Simulation summary

Formula  System  Theory  Remark  O 1s core-electron binding energy (CEBE) from the adsorbate-free substrate's vacuum level on a scale anchored to one measured line [eV]  Oxygen 1s core-electron binding energy shift (ΔCEBE) from the same level in the substrate [eV]
α-cristobalite SiO2(101) surface with 4.9 single silanol groups per nm²  surface O atom (bonded to Si, and to Si of the adsorbate; 0.1 Å above the adsorbate-free surface's top heavy atom) beside the adsorbed product of the step O-SiH(NMe2)2* → O-SiH(NMeCH2)* + HNMe2 (earlier: SiH(NMe2)3 binds at O-H and loses NMe2 as HNMe2), areal coverage of 0.61 per square nanometer  PBEsol ΔSCF on r2SCAN+rVV10 geometries  its lab check passed, but had no case like this; the product may have lower forms  538.23  0.29